| Crystal | Symmetry | Case | Functional | Remark | Result |
|---|---|---|---|---|---|
| CsSmSiS$_4$ | P2$_1$2$_1$2$_1$, #19 | at 600 K | r2SCAN+rVV10 | - | v<sub>median</sub> of heat carriers along the axis of largest κ 1.2 km s⁻¹; τ<sub>median</sub> of heat carriers along the axis of largest κ 3.7 ps |
| BaSn<sub>2</sub> | P-3m1, no. 164 | p-type carriers | HSE06+SOC | - | maximum power factor per unit relaxation time (PF/τ) at room temperature 9.2 ×10¹⁰ W/(m K² s); maximum power factor per unit relaxation time (PF/τ) at 600 K 11 ×10¹⁰ W/(m K² s); maximum power factor per unit relaxation time (PF/τ) at 900 K 17 ×10¹⁰ W/(m K² s) |
| Br<sub>3</sub>In | C2/m, no. 12 | p-type carriers | HSE06+SOC | - | S (300 K, doping 1e+18 cm⁻³) 740 uV/K; S (300 K, doping 1e+19 cm⁻³) 542 uV/K; S (300 K, doping 1e+20 cm⁻³) 345 uV/K; S (300 K, doping 1e+21 cm⁻³) 155 uV/K |
| Al<sub>5</sub>Mo | P6<sub>3</sub>22, no. 182 | - | DFT (r2SCAN) | - | ħω_p,a 3.9 eV; c-axis plasma frequency 3.6 eV |
| V5Se4 | C2/m | at 600 K | DFT (r2SCAN) | metallic, and in good metals electrons carry most of the heat; the lattice part leaves out scattering by electrons, so may be too high | κ<sub>lat</sub> 3.7 W/m-K; lattice thermal conductivity κ<sub>l</sub> in the absence of isotopic disorder 3.7 W/m-K; κ<sub>ph</sub> with boundary scattering for 100 nm grains 2.8 W/m-K; lattice heat diffusivity 1.7 mm²/s; constant-volume heat capacity 2.21 MJ/(m³ K); mode-heat-capacity-weighted average anharmonic linewidth as a percentage of frequency 1.5 |
| N<sub>4</sub>TiV<sub>3</sub> | Pm-3m, no. 221 | Ti 2p XPS peak, reference: titanium, in space group 194 | DFT (r2SCAN) | - | binding energy E<sub>B</sub> (E<sub>F</sub> = 0) 454.90 eV; XPS binding energy shift 1.10 eV; initial-state core-level shift 1.33 eV; screening contribution to the core-level shift -0.22 eV |
| CdGeIn<sub>2</sub>N<sub>4</sub> | I-42m, no. 121 | - | DFT (r2SCAN) | - | energy above the convex hull 13 meV atom⁻¹; atomisation energy per atom 3.70 eV atom⁻¹; calculated density 6.83 g/cm3 |
| C<sub>3</sub>Sc<sub>4</sub> | I-43d, no. 220 | - | DFT (r2SCAN) | signs depend on the cell's orientation | piezoelectric coefficient d<sub>14</sub> 19.9 pC/N |
| O<sub>26</sub>Si<sub>4</sub>Sr<sub>3</sub>Ta<sub>6</sub> | P-62m, no. 189 | - | DFT (r2SCAN) | - | energy above the convex hull 5 meV atom⁻¹; atomisation energy per atom 6.94 eV atom⁻¹; calculated density 5.91 g/cm3; ΔE<sub>f</sub> with SOC -3.205 eV atom⁻¹ |
| InAlWO6 | P-31c | - | DFT (r2SCAN) | - | optical permittivity ε<sub>opt</sub> 4.60; ionic dielectric constant 17.5; index of refraction (n) 2.14; linear birefringence 0.110; reflectivity below the band gap 0.132; clamped-ion polarisability 12.9 Å³ per formula unit |
| BiMg<sub>2</sub>SbSr | P3m1, no. 156 | - | r2SCAN+rVV10 and r2SCAN | - | highest electromechanical coupling k² in the thickness-shear mode 0.0 %; largest effective transverse piezoelectric coefficient of a clamped film 0.01 C/m2; energy-harvesting figure of merit FOM_max 0 GPa |
| Au<sub>2</sub>Sr | Imma, no. 74 | - | DFT (r2SCAN) | without LO-TO splitting | highest phonon wavenumber at q = 0 (without LO–TO splitting) 140 cm-1 |